Compound, Space group, experiment, Functional, Remark, Formation energy [eV/atom]
ZrTi₂VGe₂, P4mm, -, r2SCAN meta-GGA, -, -0.53
La₂YCd, P4/mmm, -, PET-OMAD-S (machine-learned potential), -, -0.18
Y4In3GaSe2, Pm, -, DFT-LDA, doubtful: it includes the strain energy of another functional's geometry, -1.05
MgCo₂B₂, I4/mmm, -, TM, -, -0.29
SrCaNCl, R3̄m, -, r2SCAN meta-GGA, -, -1.74
Ba2LaNbO6, I4/m, -, DFT (PBEsol), -, -3.10
gallia (Ga₂O₃), Ia3̄, Ga2O3 (C2/m): formation enthalpy = -1083.5 kJ/mol (298 K), HSE06 hybrid DFT, doubtful: it includes the strain energy of another functional's geometry, -1.92
Ga₃SiCN₃, Pm, -, BLYP, doubtful: it includes the strain energy of another functional's geometry, -0.35